{"formula": "RuAl", "sg": "Pm3̄m, No. 221", "case": "B hopping between interstitial positions", "xc": "PBEsol + harmonic transition-state theory on rescaled r²SCAN geometries and vibrations", "remark": "not checked against measurements", "log10 of the diffusion coefficient in m²/s at 100 °C": -24.0, "log10 of the diffusion coefficient in m²/s at 400 °C": -15.8, "log10 of the diffusion coefficient in m²/s at 800 °C": -12.0, "activation energy for diffusion from the Arrhenius slope at 400 °C [eV]": 1.37, "log₁₀ of the diffusivity prefactor in m²/s at 400 °C": -5.6}
{"formula": "Al3Sc", "sg": "Pm-3m", "case": "P migration by the interstitial mechanism", "xc": "r²SCAN+rVV10 + harmonic transition-state theory on rescaled r²SCAN geometries and vibrations", "remark": "not checked against measurements; most of the impurity would be trapped at vacancies, so a measured diffusivity would be lower", "log10 of the diffusion coefficient in m²/s at 100 °C": -32.3, "log10 of the diffusion coefficient in m²/s at 400 °C": -20.8, "log10 of the diffusion coefficient in m²/s at 800 °C": -15.5, "activation energy for diffusion from the Arrhenius slope at 400 °C [eV]": 1.90, "log₁₀ of the diffusivity prefactor in m²/s at 400 °C": -6.6}
{"formula": "IrSi", "sg": "Pnma, No. 62", "case": "O hopping between interstitial positions, ∥ [010], fastest axis", "xc": "r²SCAN + harmonic transition-state theory", "remark": "not checked against measurements; one hop wasn't confirmed by a DFT saddle, so a barrier may be higher; most of the impurity would be trapped at vacancies, so a measured diffusivity would be lower", "log10 of the diffusion coefficient in m²/s at 100 °C": -11.1, "log10 of the diffusion coefficient in m²/s at 400 °C": -9.3, "log10 of the diffusion coefficient in m²/s at 800 °C": -8.4, "activation energy for diffusion from the Arrhenius slope at 400 °C [eV]": 0.31, "log₁₀ of the diffusivity prefactor in m²/s at 400 °C": -6.9}
{"formula": "TaC", "sg": "Fm3̄m, No. 225", "case": "O hopping between interstitial positions", "xc": "r²SCAN+rVV10 + harmonic transition-state theory on rescaled r²SCAN geometries and vibrations", "remark": "not checked against measurements; most of the impurity would be trapped at vacancies, so a measured diffusivity would be lower", "log10 of the diffusion coefficient in m²/s at 100 °C": -19.2, "log10 of the diffusion coefficient in m²/s at 400 °C": -13.6, "log10 of the diffusion coefficient in m²/s at 800 °C": -11.0, "activation energy for diffusion from the Arrhenius slope at 400 °C [eV]": 0.93, "log₁₀ of the diffusivity prefactor in m²/s at 400 °C": -6.7}
{"formula": "TiSi", "sg": "Pnma, No. 62", "case": "F hopping between interstitial positions, ∥ [010], fastest axis", "xc": "RPBE + harmonic transition-state theory on rescaled r²SCAN geometries and vibrations", "remark": "not checked against measurements; most of the impurity would be trapped at vacancies, so a measured diffusivity would be lower", "log10 of the diffusion coefficient in m²/s at 100 °C": -16.0, "log10 of the diffusion coefficient in m²/s at 400 °C": -11.7, "log10 of the diffusion coefficient in m²/s at 800 °C": -9.7, "activation energy for diffusion from the Arrhenius slope at 400 °C [eV]": 0.71, "log₁₀ of the diffusivity prefactor in m²/s at 400 °C": -6.3}
{"formula": "Ti", "sg": "P6₃/mmc, No. 194", "case": "O hopping between interstitial positions, slowest diffusion direction, almost isotropic", "xc": "r²SCAN+rVV10 + harmonic transition-state theory on rescaled r²SCAN geometries and vibrations", "remark": "the same calculation in r2SCAN missed its lab check on diffusivities", "log10 of the diffusion coefficient in m²/s at 100 °C": -37.2, "log10 of the diffusion coefficient in m²/s at 400 °C": -23.3, "log10 of the diffusion coefficient in m²/s at 800 °C": -16.9, "activation energy for diffusion from the Arrhenius slope at 400 °C [eV]": 2.30, "log₁₀ of the diffusivity prefactor in m²/s at 400 °C": -6.1}
{"formula": "TiAlN₂", "sg": "I4₁/amd, No. 141", "case": "F hopping between interstitial positions, at rest F takes a site of N and pushes that atom out, in the slowest direction, within the (001) plane", "xc": "RPBE + harmonic transition-state theory on rescaled r²SCAN geometries and vibrations", "remark": "not checked against measurements; most of the impurity would be trapped at vacancies, so a measured diffusivity would be lower; reaching this path from the most stable site may cost more", "log10 of the diffusion coefficient in m²/s at 100 °C": -22.0, "log10 of the diffusion coefficient in m²/s at 400 °C": -15.3, "log10 of the diffusion coefficient in m²/s at 800 °C": -12.3, "activation energy for diffusion from the Arrhenius slope at 400 °C [eV]": 1.12, "log₁₀ of the diffusivity prefactor in m²/s at 400 °C": -6.9}
{"formula": "IrAl", "sg": "Pm3̄m, No. 221", "case": "F hopping between interstitial positions", "xc": "RPBE + harmonic transition-state theory on rescaled r²SCAN geometries and vibrations", "remark": "not checked against measurements; the real crystal is probably full of vacancies, unlike this ideal one; most of the impurity would be trapped at vacancies, so a measured diffusivity would be lower", "log10 of the diffusion coefficient in m²/s at 100 °C": -12.1, "log10 of the diffusion coefficient in m²/s at 400 °C": -9.8, "log10 of the diffusion coefficient in m²/s at 800 °C": -8.7, "activation energy for diffusion from the Arrhenius slope at 400 °C [eV]": 0.38, "log₁₀ of the diffusivity prefactor in m²/s at 400 °C": -7.0}
{"formula": "CuAl₂", "sg": "I4/mcm, No. 140", "case": "S hopping between interstitial positions, in the (001) plane, where transport is slowest", "xc": "r²SCAN+rVV10 + harmonic transition-state theory on rescaled r²SCAN geometries and vibrations", "remark": "not checked against measurements; most of the impurity would be trapped at vacancies, so a measured diffusivity would be lower", "log10 of the diffusion coefficient in m²/s at 100 °C": -34.5, "log10 of the diffusion coefficient in m²/s at 400 °C": -21.7, "log10 of the diffusion coefficient in m²/s at 800 °C": -15.8, "activation energy for diffusion from the Arrhenius slope at 400 °C [eV]": 2.13, "log₁₀ of the diffusivity prefactor in m²/s at 400 °C": -5.8}
{"formula": "NbN", "sg": "P-6m2", "case": "H migration by the interstitial mechanism, no tunneling, in the slowest direction, within the (001) plane", "xc": "PBEsol + harmonic transition-state theory on rescaled r²SCAN geometries and vibrations", "remark": "not checked against measurements", "log10 of the diffusion coefficient in m²/s at 100 °C": -35.4, "log10 of the diffusion coefficient in m²/s at 400 °C": -22.1, "log10 of the diffusion coefficient in m²/s at 800 °C": -15.9, "activation energy for diffusion from the Arrhenius slope at 400 °C [eV]": 2.22, "log₁₀ of the diffusivity prefactor in m²/s at 400 °C": -5.5}
{"formula": "Hf", "sg": "P6₃/mmc, No. 194", "case": "H hopping between interstitial positions, slowest diffusion direction, almost isotropic, tunneling neglected", "xc": "r²SCAN+rVV10 + harmonic transition-state theory on rescaled r²SCAN geometries and vibrations", "remark": "the same calculation in r2SCAN missed its lab check on activation energies", "log10 of the diffusion coefficient in m²/s at 100 °C": -13.0, "log10 of the diffusion coefficient in m²/s at 400 °C": -10.0, "log10 of the diffusion coefficient in m²/s at 800 °C": -8.6, "activation energy for diffusion from the Arrhenius slope at 400 °C [eV]": 0.49, "log₁₀ of the diffusivity prefactor in m²/s at 400 °C": -6.3}
{"formula": "Ru2Al3", "sg": "I4/mmm", "case": "N migration by the interstitial mechanism, in the slowest direction, along [001]", "xc": "r²SCAN + harmonic transition-state theory", "remark": "not checked against measurements; reaching this path from the most stable site may cost more", "log10 of the diffusion coefficient in m²/s at 100 °C": -40.1, "log10 of the diffusion coefficient in m²/s at 400 °C": -24.7, "log10 of the diffusion coefficient in m²/s at 800 °C": -17.5, "activation energy for diffusion from the Arrhenius slope at 400 °C [eV]": 2.56, "log₁₀ of the diffusivity prefactor in m²/s at 400 °C": -5.5}